According to transition-state theory on r2SCAN+rVV10, the reaction Zr-O + CH3OH → Zr-OCH3 + H-O of one molecule with one Zr-O bond in amorphous ZrO2 (at one 2.02 Å bond picked for a low transition state, with the attacked Zr bonded to 6 O, and the leaving O to 3 Zr at angles of 130° and 132° to the bond) (remark: not checked against measurements; a learned potential made the glass; other bonds change too; the attacked bond doesn't fully break; no tunnelling or back reaction) has a base-10 logarithm of the ZPE-inclusive rate prefactor in s⁻¹ at 25 °C of 14.5, a base-10 logarithm of the ZPE-inclusive rate prefactor in s⁻¹ at 400 °C of 13.6 and a base-10 logarithm of the ZPE-inclusive rate prefactor in s⁻¹ at 900 °C of 13.4. According to r2SCAN+rVV10, initially bare α-quartz SiO2(0001), closed by siloxane bridges, after replacing 7.0 O per nm² by S (1.44 nm² cell) (remark: from a provisional projection) has an avg. ICOHP(Si–O) before modification (intact back bonds, lifted surface Si bound to 3 added S) of -9.01 eV and a mean ICOHP of unbroken Si–O backbonds after surface modification (lifted surface Si bound to 3 added S) of -8.03 eV. At the PBEsol ΔSCF on r2SCAN+rVV10 geometries level, an Al atom (bonded to O and 2 C, and to F of the surface) of intact adsorbed AlMe2(OiPr) on fluorinated monoclinic HfO2(-111), with 18.3 F per nm² (coverage 0.76 per nm²) (remark: not checked against measurements; the surface is metastable, as it has a lower form; a bond of the surface opens) shows a ΔE_b(Al 2p3/2) relative to the Al site with bonds to O and 2 C in an isolated Me2Al(OiPr) molecule of 0.73 eV. At the ωB97M-V//ωB97X-D3(BJ) level, the gas-phase ligand exchange AlF3 + Si(CH3)3(N(CH3)2) → Al(N(CH3)2)F2 + SiF(CH3)3 (remark: not checked against measurements; the saddle lies below the separated products) shows a Δ‡H at 298 K (singlet PES, referenced to separated reactants) of -57.5 kJ mol⁻¹. At the DD-r2SCAN level, a C_Si-Cl_C pair in 4H-SiC (P6₃mc) (on the hexagonal site of C and the quasi-cubic site of Si, net spin 1 μB at charge 0 and 0 μB at charge -1) (remark: the same atoms are lower as another defect; depends on the cell's size) shows a (0/-) acceptor level above the valence band of 3.09 eV and a (0/-) acceptor level below the conduction band of 0.41 eV. At the r2SCAN with semicore states level, the 102 O atoms in amorphous In-Ga-Zn oxide (In:Ga:Zn = 1:4:1) (defect-free, quenched sample 8) (remark: such values missed their lab check; a learned potential made the glass) shows a ¹⁷O C_Q magnitude averaged over all sites of 4.53 MHz, a mean absolute ¹⁷O quadrupolar coupling constant C_Q over the 77 sites coordinated by 3 metal atoms of 5.09 MHz and a mean absolute ¹⁷O quadrupolar coupling constant C_Q over the 25 sites coordinated by 4 metal atoms of 2.79 MHz. At the DD-RSH-CAM level, a Cr_Mg center in ordered Mg₀.₁₂₅Zn₀.₈₇₅Se (F4̄3m) (an ordered alloy) shows a d_min(Cr–Se), q = +1 of 2.42 Å, a magnitude of the Cr displacement from its lattice site for defect charge +1 of 0.08 Å, a d_min(Cr–Se), q = 0 of 2.51 Å, a magnitude of the Cr displacement from its lattice site for defect charge 0 of 0.01 Å, a d_min(Cr–Se), q = -1 of 2.55 Å and a magnitude of the Cr displacement from its lattice site for defect charge -1 of 0.01 Å. According to DFT (r2SCAN), decohesion between adjacent (110) planes in gallium nitride (GaN) (F4̄3m) (cut between atomic planes 1.59 Å apart, with Ga and N outermost on both sides) (remark: on a k-mesh that may miss the band edges) has a calculated band gap at a rigid opening of 1.05 Å of 1.54 eV, a calculated band gap at a rigid opening of 1.4 Å of 1.35 eV, a calculated band gap at a rigid opening of 1.9 Å of 1.18 eV, a calculated band gap at a rigid opening of 2.6 Å of 1.12 eV and a calculated band gap at a rigid opening of 3.6 Å of 1.17 eV. At the rev-vdW-DF2 level, the reaction CoCp2* → Co(cyclo[CCHCHCHCH])(Cp)* + H* on Co/Si-terminated CoSi(100) precovered with 10.2 H per nm² (1.56 nm² cell) shows a C-H bond length in the transition state (breaking bond) of 1.56 Å, an absolute value of the transition-state imaginary frequency, frozen slab of 674 cm-1, a q_Bader(ads) at the TS of 0.30 e and a ZPE difference between transition state and initial state of -0.12 eV. At the DFT (r2SCAN) level, ordered Nb-for-Cu substitution (1 per 16 Cu sites) in Cu (Fm3̄m) (neutral Cu15Nb cell of symmetry Im-3m) (remark: good to about 1 Å³) shows a (V_alloy − V_host) per Nb atom of 8.3 Å^3. At the PBEsol on HSE06 geometries level, a Zr_Al-V_Al pair in wurtzite AlN (charge 0, spin 1, about Cs symmetry, nucleus: Zr with 5 N at 1.95 to 2.57 Å, part of the defect, 4.27 Å from the atom with the most spin) (remark: the sign means little, as η is near 1) shows a ⁹¹Zr quadrupole coupling constant C_Q of -40.4 MHz. At the ωB97M-V/SMD//B3LYP-D4 level, HF-induced splitting of Si(GeH₃)(OH)₂-GeH₃ (SiGe model cluster) at its Si–Ge bond under aqueous conditions (6 further explicit waters, etchant at 1 mol/L, associative path) (remark: this method missed its lab check) shows a Gibbs free energy of the product complex relative to the separated reactants at 25 °C of -95.6 kJ mol⁻¹. At the DFT (r2SCAN) level, gold at the coincidence interface of copper (111) with silicon-terminated 3C-SiC(111) (most stable site, one solute atom per 0.72 nm², matched at 13:9 surface cells, rotated by 13.9°, SiC strained by -1.4% and -1.4%) (remark: an idealized interface, with no sites tried inside the SiC) shows a distance from the Au solute to the nearest Si atom of 2.37 Å, a distance from the Au solute to the nearest Cu atom of 2.59 Å, a QTAIM charge of the Au solute of -0.92 e, a Hirshfeld magnetic moment on the Au solute atom of 0.00 μB and a Voronoi volume of the Au solute of 13.1 Å^3. According to DFT (r2SCAN), the P21/c polymorph of ZrO₂ with an overall cation-site Al occupancy of 12.5%, a compensating O-site vacancy fraction of 3.12% and the dopants ordered to fill contiguous cation planes one at a time, perpendicular to the polar polymorph's c axis (stress-free, Zr28Al4O62 cell) (remark: not checked against measurements; the monoclinic phase is strongly distorted) has a shortest cell edge in the pseudocubic setting of 5.111 Å, a b_pc (a_pc ≤ b_pc ≤ c_pc) of 5.154 Å and a largest pseudocubic lattice parameter of 5.349 Å. At the harmonic transition-state theory on rev-vdW-DF2 level, the reaction AlH(CH3)2* → Al(CH3)2* + H* on Al-terminated RuAl(100) precovered with 1.9 dmbd per nm² (1.61 nm² cell, dmbd: 2,3-dimethylbutadiene) (remark: this method missed its lab check on clean surfaces' barriers) shows a log10 k_f(200 °C) in s⁻¹ of 0.5, a log10 k_f(300 °C) in s⁻¹ of 2.8, a log10 k_f(400 °C) in s⁻¹ of 4.4 and a log10(reaction probability per collision from the gas) at 300 °C, site blocking by the layer ignored of -1.2. According to DFT (PBEsol), the band of the bend of NH bonded to two Si (mixed with the antisymmetric Si-N stretch of NH bonded to two Si; 2 modes per cell) at the reacting site after the step O-H* + HfCl4 → O-HfCl3* + HCl on β-Si3N4(0001) with 6.0 OH and 6.0 NH per nm² (1.5 nm² cell) (remark: not checked against measurements; the product may have lower forms) has an IR band intensity per simulation cell (electric field along the surface normal) of 23 km/mol.